Computed values

Crystal & Symmetry & System & Theory & N(E$_F$) [states/(eV atom)] \\
\hline
CoSi2 & Fm-3m & randomly placed Ag atoms on Co sites, 5.8 per 100 lattice sites, or 17% of the Co sites & PBEsol & 0.27 \\
Mo & Im-3m & randomly placed Ni atoms on Mo sites, 3.0 per 100 lattice sites & LDA on PBEsol geometries & 0.65 \\